Simulation summary

gas-phase dissociation Ir(O2CH)⁻ (rearranged) → Ir⁻ + O2CH by ωB97M-V//ωB97X-D3(BJ) (remark: not checked against measurements; a ground state's spin is unsure) -> energy of dissociation at 0 K 3.82 eV
gas-phase dissociation Mo(NtBu)(NH2)⁻ → Mo(NH2)⁻ + NtBu by ωB97M-V//ωB97X-D3(BJ) (remark: not checked against measurements) -> energy of dissociation at 0 K 4.84 eV